Computed values

Calculations on orthorhombic CuS2F (No. 20) with r²SCAN+rVV10 yield a C44 of 26.1 GPa, a C55 of 46.7 GPa and a C66 of 21.6 GPa.
Calculations on Li5Cu(PO4)2 (Pm) with r²SCAN yield a mean net atomic charge of Li from Bader analysis of 0.90 e, a mean net atomic charge of Cu from Bader analysis of 0.70 e, a mean net atomic charge of P from Bader analysis of 3.86 e and a mean net atomic charge of O from Bader analysis of -1.62 e.
With r²SCAN, we obtain for orthorhombic MnCu4Ga (No. 65) a theoretical density of 8.45 g/cm³.
Calculations on monoclinic Li3MnPu2Se6 (No. 12) with HSE yield a theoretical VBM–CBM gap of 0.00 eV.